## low-density amorphous InGaZnO₄ (5.24 g/cm³), O atom (bonded to 2 In, 1 Ga and 1 Zn; 2.97 Å from the defect) at an O vacancy holding two H (charge +2; as one H on metal and a hydroxyl; the missing O was bonded to 2 In and 1 Ga; nearest metals Ga at 1.8 Å, In at 2.3 Å, In at 2.4 Å, Ga at 3.2 Å and In at 3.4 Å)
r2SCAN results
remark: such values missed their lab check; a learned potential made the glass
oxygen-17 quadrupolar coupling C_Q: -4.01 MHz
asymmetry parameter η of the electric field gradient tensor: 0.69